DFT results

Crystal & Symmetry & Method & Result \\
\hline
rhombohedral RbSrCaO₆I & R3 & r²SCAN+D4 & volume 16 Å³/atom \\
tetragonal Rb₂HgGeSe₄ & I-4 & DFT (PBEsol) & hole mass (harmonic mean over directions) 0.622 m_e \\